Computed values

| Crystal | System | Method | Remark | Al-C distance at the transition state (a bond that the reaction breaks) [Å] | Lower bound on the transition state's imaginary frequency [cm-1] |
|---|---|---|---|---|---|
| unpassivated Pt(111) surface | reaction AlMe3 → AlMe2* + Me* (dissociative adsorption), lateral cell area of 1.07 nm² | r2SCAN+rVV10 | its electronic state is in doubt; other bonds change too; the saddle covers only a later part of the step | 2.86 | 88 |